Calculated properties

| Compound | System | Theory | ⟨d(O–Al)⟩ (defect O, 3 neighbors, 64-site cell, 1 k-point) [Å] | ⟨d(Si–As)⟩ (defect Si, 3 neighbors, 64-site cell, 1 k-point) [Å] |
|---|---|---|---|---|
| zinc-blende AlAs | O–Si complex (O_{As}–Si_{Al}), trigonal C_3v center, charge q = 0 | PBEsol at r2SCAN's lattice | 1.895 | 2.445 |